Calculated properties

formula	system	functional	remark	result
reaction Ir(MeCp)(chd)* + O* → Ir(MeCp)* + cyclo[CH(O)CHCH2CH2CHCH]* on Ir(111) precovered with 5.0 O per nm²	1.61 nm² cell, chd: 1,3-cyclohexadiene	optB88-vdW//rev-vdW-DF2	the same calculation in rev-vdW-DF2 missed its lab check on clean surfaces' barriers; the path may rise further; only an estimate, as no saddle converged	activation barrier from the separately adsorbed reactants 0.80 eV
Langmuir–Hinshelwood step cyclo[CCH(O)CH2CH2CCHCH2CH2](a) + O(a) → cyclo[CCH(O)CH2CH2CCHCHCH2](a) + OH(a) over Rh(100)	-	optB88-vdW//rev-vdW-DF2	the same calculation in rev-vdW-DF2 missed its lab check; a lower path, on which other bonds change too, may exist	activation barrier from the separately adsorbed reactants 1.40 eV
H2O* + Cl* → HCl* + OH* over Ru(0001) at an Cl precoverage of 5.9 per nm²	periodic surface cell of 1.02 square nanometres	optB88-vdW//rev-vdW-DF2	the same calculation in rev-vdW-DF2 missed its lab check on clean surfaces' barriers	activation barrier from the separately adsorbed reactants 1.43 eV; reverse activation barrier from the separately adsorbed products 0.21 eV
surface step NH3* + I* → NH2* + HI* on the (111) face of molybdenum	-	rev-vdW-DF2	this method missed its lab check; the barrier may be too low, as DFT didn't follow the whole path; the saddle is mainly another motion than the bond's breaking	activation barrier from the separately adsorbed reactants 2.39 eV